DFT results

GePt2SiTi2 in R3m, no. 160 / AM05 / calculated minimum vertical band gap: 1.174 eV
Al2BrCuSe3 in Cm, no. 8, in the CuAl2Se3I lattice / B3PW91 / calculated VBM–CBM gap: 2.64 eV
NaRb2TlBr6 in R-3 / r2SCAN meta-GGA / volume: 34.6 Å³ per atom
In4N3Sb in R3m, no. 160 / SCAN / density of states N(E) averaged over approximately EF ± 0.2 eV: 0.180 states/eV per atom
hafnium niobium carbide (HfNb2C2) in Immm, no. 71 / HSE06 hybrid DFT / softest optical mode frequency at q = 0 (negative if unstable): 138.7 cm-1
magnesium thallium bismuth chloride (MgTlBiCl6) in P312, no. 149, biaxially strained by +2.4% in the (11-20) plane / GGA-PBEsol / volume: 31.0 Å³ per atom
magnesium monoxide (MgO) in Fm-3m, no. 225, +1% axial strain in the [001] direction / rigid-ion Morse (force field) / energy relative to the unstrained structure: 0.681 meV per atom / uniaxial stress σ (positive in tension): 2.252 GPa
Al5N4P in Imm2 / PET-OMAD-S (machine-learned potential) / ΔEf: -1.15 eV/atom
intermetallic Ti4TaCo3 in P4/mmm, no. 123, -0.8% axial strain in the [110] direction / EAM (force field) / softest optical mode frequency at q = 0 (negative if unstable): 77.80 cm-1
calcium titanium platinum germanide (CaTiPt2Ge) in I-4m2, no. 119 / r2SCAN meta-GGA / intrinsic resistivity at 300 K: 47.9 μΩ·cm
NPSe in I212121, no. 24 / DD-r2SCANH / calculated minimum vertical band gap: 3.488 eV
Pt2S3Te in P3m1, no. 156, biaxially strained by +3% in the (0001) plane / HSE06+D3(BJ) / calculated VBM–CBM gap: 0.00 eV